{"formula": "amorphous InGaO_x (In/Ga = 1/2)", "case": "O atom (bonded to 2 In and 2 Ga; 3.26 Å from the defect) at an O vacancy holding one H (charge +1; as H on metal; the missing O was bonded to 1 In and 2 Ga; nearest metals Ga at 1.7 Å, In at 2.2 Å, Ga at 2.4 Å, In at 3.2 Å and Ga at 3.6 Å)", "xc": "HSE06 on r2SCAN geometries", "remark": "such values missed their lab check; a learned potential made the glass", "¹⁷O NMR quadrupolar coupling parameter C_Q [MHz]": 3.25}
{"formula": "glassy Ga₂O₃", "case": "O atom (bonded to 3 Ga at 1.82 to 1.93 Å) (the highest in coupling of 3 such), sample 5, generated by quenching, no defect introduced", "xc": "LAK on r2SCAN geometries", "remark": "such values missed their lab check; a learned potential made the glass", "¹⁷O NMR quadrupolar coupling parameter C_Q [MHz]": 5.78}
{"formula": "amorphous GaZnO_x (Ga/Zn = 5/1)", "case": "O atom (bonded to 2 Ga and 1 Zn; 3.30 Å from the defect) at interstitial H (charge -1; as a hydroxyl; nearest metals Ga at 2.4 Å, Ga at 2.6 Å, Zn at 2.7 Å, Ga at 3.0 Å and Ga at 3.2 Å)", "xc": "LAK on r2SCAN geometries", "remark": "such values missed their lab check; a learned potential made the glass; metals trap two of the electrons; includes a lasting rearrangement of the glass", "¹⁷O NMR quadrupolar coupling parameter C_Q [MHz]": 5.04}
{"formula": "amorphous GaZnO_x (Ga/Zn = 1/1)", "case": "O atom (bonded to 2 Ga and 1 Zn; 2.67 Å from the defect) (the lower in coupling of 2 such) at an O vacancy (charge 0; the missing O was bonded to 3 Ga; nearest metals Ga at 1.6 Å, Ga at 1.7 Å, Ga at 2.4 Å, Zn at 3.0 Å and Zn at 3.4 Å)", "xc": "DFT (r2SCAN)", "remark": "such values missed their lab check; a learned potential made the glass", "¹⁷O NMR quadrupolar coupling parameter C_Q [MHz]": 5.93, "asymmetry parameter η of the electric field gradient tensor": 0.81}
{"formula": "amorphous InZnO_x (In/Zn = 2/1)", "case": "O atom (bonded to 3 In and 1 Zn; 3.34 Å from the defect) at interstitial H (charge -1; as a hydroxyl; nearest metals In at 2.6 Å, In at 2.8 Å, In at 2.8 Å, In at 2.8 Å and In at 3.2 Å)", "xc": "HSE06 on r2SCAN geometries", "remark": "such values missed their lab check; a learned potential made the glass; it may ionize in a larger cell; metals trap two of the electrons, and in HSE06 such forms are almost never as stable as charge +1; includes a lasting rearrangement of the glass", "¹⁷O NMR quadrupolar coupling parameter C_Q [MHz]": -2.19}
{"formula": "low-density non-crystalline InGaZnO₄ (mass density 5.53 g/cm³)", "case": "O atom (bonded to 1 In, 1 Ga and 2 Zn; 3.74 Å from the defect) at an O vacancy with one H 2.7 Å away (charge -1; as H on metal; the missing O was bonded to 1 Ga and 2 Zn; the metals nearest to the vacant site are Ga at 1.4 Å, Zn at 1.8 Å, Ga at 2.9 Å, Zn at 3.4 Å and Ga at 3.7 Å)", "xc": "DFT (r2SCAN)", "remark": "such values missed their lab check; a learned potential made the glass; metals trap two of the electrons, and in HSE06 such forms are almost never as stable as charge +1", "¹⁷O NMR quadrupolar coupling parameter C_Q [MHz]": 2.73, "asymmetry parameter η of the electric field gradient tensor": 0.25}
{"formula": "amorphous InZnO_x (In/Zn = 5/1)", "case": "O atom (bonded to 4 In at 2.17 to 2.23 Å), sample 3, generated by quenching, no defect introduced", "xc": "LAK on r2SCAN geometries", "remark": "such values missed their lab check; a learned potential made the glass", "¹⁷O NMR quadrupolar coupling parameter C_Q [MHz]": 1.42}
{"formula": "amorphous In-Ga oxide (In:Ga = 3:1)", "case": "O atom (bonded to 3 In; 1.47 Å from the defect) at interstitial H (charge -1; as a hydroxyl; nearest metals In at 2.3 Å, In at 2.4 Å, In at 2.7 Å, In at 2.9 Å and In at 2.9 Å)", "xc": "DFT (r2SCAN)", "remark": "such values missed their lab check; a learned potential made the glass; metals trap two of the electrons, and in HSE06 such forms are almost never as stable as charge +1", "¹⁷O NMR quadrupolar coupling parameter C_Q [MHz]": 5.43, "asymmetry parameter η of the electric field gradient tensor": 0.10}
{"formula": "amorphous In-Ga oxide (In:Ga = 2:1)", "case": "O atom (bonded to 4 In; 2.37 Å from the defect) at interstitial H (charge +1; as a hydroxyl; nearest metals In at 2.5 Å, Ga at 2.6 Å, In at 2.6 Å, Ga at 2.8 Å and In at 2.8 Å)", "xc": "DFT (r2SCAN)", "remark": "such values missed their lab check; a learned potential made the glass; the sign means little, as η is near 1", "¹⁷O NMR quadrupolar coupling parameter C_Q [MHz]": -2.17, "asymmetry parameter η of the electric field gradient tensor": 0.98}
{"formula": "amorphous Ga-Zn oxide (Ga:Zn = 1:2)", "case": "O atom (bonded to 1 Ga and 3 Zn; 2.89 Å from the defect) at an O vacancy holding two H (charge +2; as one H on metal and a hydroxyl; the missing O was bonded to 4 Zn; nearest metals Zn at 1.8 Å, Zn at 1.9 Å, Zn at 2.1 Å, Zn at 2.4 Å and Zn at 3.4 Å)", "xc": "HSE06 on r2SCAN geometries", "remark": "such values missed their lab check; a learned potential made the glass", "¹⁷O NMR quadrupolar coupling parameter C_Q [MHz]": 3.83}
{"formula": "amorphous InGaO_x (In/Ga = 1/5)", "case": "O atom (bonded to 3 In and 1 Ga; 3.41 Å from the defect) at an O vacancy (charge +2; the missing O was bonded to 1 In and 2 Ga; nearest metals In at 2.3 Å, Ga at 2.5 Å, Ga at 2.9 Å, Ga at 3.1 Å and Ga at 3.3 Å)", "xc": "LAK on r2SCAN geometries", "remark": "such values missed their lab check; a learned potential made the glass; includes a lasting rearrangement of the glass", "¹⁷O NMR quadrupolar coupling parameter C_Q [MHz]": 1.80}
{"formula": "amorphous Ga-Zn oxide (Ga:Zn = 1:5)", "case": "O atom (bonded to 4 Zn at 1.96 to 2.05 Å) (the lower in coupling of 2 such), defect-free, quenched sample 6", "xc": "r2SCAN with semicore states", "remark": "such values missed their lab check; a learned potential made the glass; the sign means little, as η is near 1", "¹⁷O NMR quadrupolar coupling parameter C_Q [MHz]": -2.07}
{"formula": "a-InGaZnO (In:Ga:Zn = 1:3:6)", "case": "O atom (neighbours Ga at 1.84 Å (which has 4 O), Zn at 1.94 Å (4 O), Zn at 1.98 Å (3 O), Zn at 2.30 Å (4 O); 2.55 Å from the defect) at interstitial H (charge -1; as H on metal; nearest metals Zn at 1.7 Å, Zn at 1.7 Å, Ga at 2.9 Å, Zn at 3.1 Å and Ga at 3.4 Å)", "xc": "DFT (r2SCAN)", "remark": "such values missed their lab check; a learned potential made the glass; usually not the lowest form at this charge", "¹⁷O NMR quadrupolar coupling parameter C_Q [MHz]": -3.14, "asymmetry parameter η of the electric field gradient tensor": 0.88}
{"formula": "a-InGaZnO (In:Ga:Zn = 2:1:3)", "case": "O atom (bonded to 1 In, 1 Ga and 2 Zn; 3.34 Å from the defect) at an O vacancy with two H 3.6 and 3.9 Å away (charge +2; as one H on metal and a hydroxyl; the missing O was bonded to 1 In and 3 Zn; the metals nearest to the vacant site are Zn at 1.7 Å, Zn at 2.2 Å, Zn at 2.2 Å, In at 2.5 Å and Zn at 3.0 Å)", "xc": "HSE06 on r2SCAN geometries", "remark": "such values missed their lab check; a learned potential made the glass", "¹⁷O NMR quadrupolar coupling parameter C_Q [MHz]": 4.29}
{"formula": "amorphous In-Ga-Zn oxide (In:Ga:Zn = 2:3:1)", "case": "O atom (bonded to 1 In and 2 Ga at 1.86 to 2.25 Å), defect-free, quenched sample 7", "xc": "r2SCAN with semicore states", "remark": "such values missed their lab check; a learned potential made the glass; the sign means little, as η is near 1", "¹⁷O NMR quadrupolar coupling parameter C_Q [MHz]": 4.36}
{"formula": "amorphous In-Ga-Zn oxide (In:Ga:Zn = 5:1:6)", "case": "O atom (bonded to 2 In and 2 Zn at 1.94 to 2.21 Å), defect-free, quenched sample 5", "xc": "r2SCAN with semicore states", "remark": "such values missed their lab check; a learned potential made the glass", "¹⁷O NMR quadrupolar coupling parameter C_Q [MHz]": 1.92}
{"formula": "a-InGaZnO (In:Ga:Zn = 10:1:1)", "case": "O atom (bonded to 2 In and 1 Ga; 3.47 Å from the defect) at interstitial H (charge -1; as a hydroxyl; nearest metals Ga at 2.5 Å, In at 2.7 Å, In at 2.9 Å, In at 2.9 Å and In at 2.9 Å)", "xc": "DFT (r2SCAN)", "remark": "such values missed their lab check; a learned potential made the glass; metals trap two of the electrons, and in HSE06 such forms are almost never as stable as charge +1", "¹⁷O NMR quadrupolar coupling parameter C_Q [MHz]": 3.77, "asymmetry parameter η of the electric field gradient tensor": 0.46}
{"formula": "a-InGaZnO (In:Ga:Zn = 3:2:1)", "case": "O atom (bonded to 2 Ga and 1 Zn; 3.46 Å from the defect) at an O vacancy holding one H (charge +1; as H on metal; the missing O was bonded to 1 In, 2 Ga and 1 Zn; nearest metals Ga at 1.9 Å, In at 2.4 Å, Zn at 2.5 Å, Ga at 2.6 Å and Ga at 3.5 Å)", "xc": "HSE06 on r2SCAN geometries", "remark": "such values missed their lab check; a learned potential made the glass", "¹⁷O NMR quadrupolar coupling parameter C_Q [MHz]": 4.47}
{"formula": "amorphous GaZnO_x (Ga/Zn = 2/1)", "case": "O atom (bonded to 2 Ga and 1 Zn; 2.79 Å from the defect) at interstitial H (charge -1; as H on metal; nearest metals Ga at 1.6 Å, Zn at 2.1 Å, Zn at 2.8 Å, Ga at 2.9 Å and Zn at 3.5 Å)", "xc": "DFT (r2SCAN)", "remark": "such values missed their lab check; a learned potential made the glass; usually not the lowest form at this charge; includes a lasting rearrangement of the glass", "¹⁷O NMR quadrupolar coupling parameter C_Q [MHz]": 4.77, "asymmetry parameter η of the electric field gradient tensor": 0.31}
{"formula": "a-InGaZnO (In:Ga:Zn = 2:1:2)", "case": "O atom (bonded to 1 In, 1 Ga and 1 Zn; 3.77 Å from the defect) at interstitial H (charge -1; as a hydroxyl; nearest metals Ga at 2.3 Å, Zn at 2.4 Å, In at 2.9 Å, Zn at 3.1 Å and In at 3.3 Å)", "xc": "DFT (r2SCAN)", "remark": "such values missed their lab check; a learned potential made the glass; the structure isn't a minimum in HSE06; metals trap two of the electrons, and in HSE06 such forms are almost never as stable as charge +1; includes a lasting rearrangement of the glass", "¹⁷O NMR quadrupolar coupling parameter C_Q [MHz]": 5.27, "asymmetry parameter η of the electric field gradient tensor": 0.65}
{"formula": "amorphous InGaO_x (In/Ga = 1/1)", "case": "O atom (bonded to 1 In and 2 Ga at 1.84 to 2.20 Å), sample 6, generated by quenching, no defect introduced", "xc": "LAK on r2SCAN geometries", "remark": "such values missed their lab check; a learned potential made the glass", "¹⁷O NMR quadrupolar coupling parameter C_Q [MHz]": -5.70}
{"formula": "a-InGaZnO (In:Ga:Zn = 1:4:1)", "case": "O atom (bonded to 2 In and 1 Zn at 1.89 to 2.12 Å), sample 5, generated by quenching, no defect introduced", "xc": "LAK on r2SCAN geometries", "remark": "such values missed their lab check; a learned potential made the glass", "¹⁷O NMR quadrupolar coupling parameter C_Q [MHz]": 4.46}
{"formula": "a-InGaZnO (In:Ga:Zn = 1:1:2)", "case": "O atom (bonded to 1 Ga and 3 Zn; 3.01 Å from the defect) at an O vacancy (charge +2; the missing O was bonded to 1 Ga and 3 Zn; nearest metals Zn at 2.2 Å, Zn at 2.3 Å, Zn at 2.3 Å, Ga at 2.7 Å and Zn at 3.2 Å)", "xc": "HSE06 on r2SCAN geometries", "remark": "such values missed their lab check; a learned potential made the glass", "¹⁷O NMR quadrupolar coupling parameter C_Q [MHz]": 2.36}
{"formula": "a-InGaZnO (In:Ga:Zn = 4:1:1)", "case": "O atom (bonded to 2 In, 1 Ga and 1 Zn; 2.96 Å from the defect) at an O vacancy with one H 3.6 Å away (charge -1; as H on metal; the missing O was bonded to 2 In, 1 Ga and 1 Zn; the metals nearest to the vacant site are Zn at 1.8 Å, In at 1.8 Å, Zn at 2.5 Å, In at 2.7 Å and In at 3.5 Å)", "xc": "LAK on r2SCAN geometries", "remark": "such values missed their lab check; a learned potential made the glass; it may ionize in a larger cell; metals trap two of the electrons, and in HSE06 such forms are almost never as stable as charge +1", "¹⁷O NMR quadrupolar coupling parameter C_Q [MHz]": 2.35}
{"formula": "amorphous In-Ga-Zn oxide (In:Ga:Zn = 1:3:2)", "case": "O atom (of a hydroxyl; neighbours Ga at 1.88 Å (which has 5 O), Zn at 2.10 Å (5 O); H at 0.971 Å; 0.97 Å from the defect) at an O vacancy holding two H (charge +2; as one H on metal and a hydroxyl; the missing O was bonded to 1 Ga and 3 Zn; nearest metals Zn at 1.8 Å, Zn at 1.9 Å, Ga at 2.2 Å, Zn at 2.9 Å and Ga at 3.3 Å)", "xc": "DFT (r2SCAN)", "remark": "such values missed their lab check; a learned potential made the glass", "¹⁷O NMR quadrupolar coupling parameter C_Q [MHz]": -6.43, "asymmetry parameter η of the electric field gradient tensor": 0.78}